When an F atom (bonded to W; one of 6 alike) of intact adsorbed WF6 on (10-10) face of beta-Si3N4 bearing 4.5 NH2 and 4.5 NH species per square nanometre (coverage 0.76 per nm²) is calculated with r2SCAN+rVV10 (remark: a bond of the surface opens), the F–W bond length is 1.88 Å and the height above the topmost non-hydrogen atom of the adsorbate-free surface is 2.2 Å.